## Ru in P63/mmc, in compression along [2-1-10], other stresses relaxed
DFT-r2SCAN results
lateral strain ε_lat parallel to [0001] at 12% axial shortening: 3.0 %

## GaAs in F-43m, [100] tensile deformation with full transverse and shear relaxation
DFT-r2SCAN results
transverse strain along [010] at 15% tensile strain: -3.2 %
transverse strain along [010] at 17.5% tensile strain: -3.5 %
transverse strain along [010] at 20% tensile strain: -3.7 %
transverse strain along [010] at 22.5% tensile strain: -4.0 %
transverse strain along [010] at 25% tensile strain: -4.2 %
transverse strain along [010] at 27.5% tensile strain: -4.6 %

## MoSi2 in I4/mmm, C11b structure, in tension along [110], other stresses relaxed
DFT-r2SCAN results
transverse strain ε⊥ orthogonal to [001] and the load under an applied tensile strain of 1%: -0.1 %
transverse strain ε⊥ orthogonal to [001] and the load under an applied tensile strain of 2.5%: -0.2 %
transverse strain ε⊥ orthogonal to [001] and the load under an applied tensile strain of 5%: -0.5 %
transverse strain ε⊥ orthogonal to [001] and the load under an applied tensile strain of 7.5%: -0.7 %
transverse strain ε⊥ orthogonal to [001] and the load under an applied tensile strain of 10%: -0.9 %

## AlN in P63mc, ordered alloy formed by replacing 1 out of every 8 Al atoms with Mn, WZ structure, P3m1 Al7MnN8 cell, charge state q = 0, tension ∥ [0001], other σij = 0
DFT-r2SCAN results
transverse strain along [2-1-10] at 1% tensile strain: -0.2 %
transverse strain along [2-1-10] at 2.5% tensile strain: -0.6 %
transverse strain along [2-1-10] at 5% tensile strain: -1.2 %
transverse strain along [2-1-10] at 7.5% tensile strain: -1.6 %
transverse strain along [2-1-10] at 10% tensile strain: -1.8 %
transverse strain along [2-1-10] at 12.5% tensile strain: -2.0 %

## Ge in Fd-3m, ordered alloy formed by replacing 1 out of every 16 Ge atoms with B, F-43m Ge15B cell, zero net charge, [111] tensile loading, transverse and shear stresses relaxed
DFT-r2SCAN results
transverse strain along [1-10] at 14.4% tensile strain: -1.6 %
transverse strain along [1-10] at 15% tensile strain: -1.6 %
transverse strain along [1-10] at 15.6% tensile strain: -1.6 %
transverse strain along [1-10] at 16.2% tensile strain: -1.5 %
transverse strain along [1-10] at 17.5% tensile strain: -1.6 %

## C in Fd-3m, [111] tensile test under a steady hydrostatic tensile preload of 2 GPa, otherwise free to deform, stress and strain zeroed after preloading
DFT-r2SCAN results
transverse strain along [1-10] at 1% tensile strain: 0.0 %
transverse strain along [1-10] at 2.5% tensile strain: -0.1 %
transverse strain along [1-10] at 5% tensile strain: -0.2 %
transverse strain along [1-10] at 7.5% tensile strain: -0.3 %
transverse strain along [1-10] at 10% tensile strain: -0.3 %
transverse strain along [1-10] at 12.5% tensile strain: -0.5 %